crystal; space group; case; method; result
orthorhombic Sn3Hg3Th2; No. 47; (112) facet; r2SCAN; electron work function 3.90 eV
monoclinic CdCu2SiSe3S; No. 8; -; r2SCAN; "ρ 5.18 g cm⁻³; energy relative to competing phases 7 meV atom⁻¹; cohesive energy 3.52 eV per atom"